DFT results

Task: estimate the DFT-PBEsol result for TaW (R3).
Answer: calculated bandgap energy 0.0 eV

Q: What does DFT-HSE06 give for HfTi4N4 (I4/m)?
A: The calculated bandgap energy is 0.0 eV.

Q: What does DFT-HSE06 give for a (110)-oriented TaW2Mo8 surface (C2/m) (8.3 Å film)?
A: The calculated bandgap energy is 0.0 eV.

Q: What does HSE12s give for the (010) surface of Ca2LaIr (Pnma) (9.6 Å film)?
A: The calculated bandgap energy is 0.0 eV.

Q: What does BLYP give for Sr3TaN3 (Cmcm)?
A: The calculated bandgap energy is 1.0 eV.

Task: estimate the DFT-HSE06 result for a (11-20)-oriented ordered Sc0.25In0.5Al0.25N surface (R3m) (7.9 Å film) (remark: doubtful: the k-mesh, or the interpolation on it, may be too coarse).
Answer: calculated bandgap energy 0.3 eV

Task: estimate the r²SCAN+rVV10 result for the (10-10) surface of Cu2FeAlO4 (P-3m1) (9.8 Å film).
Answer: calculated bandgap energy 0.2 eV

Task: estimate the HSEsol+SOC result for a (100)-oriented Ga2BAs2Sb surface (Imm2) (7.8 Å film).
Answer: calculated bandgap energy 1.1 eV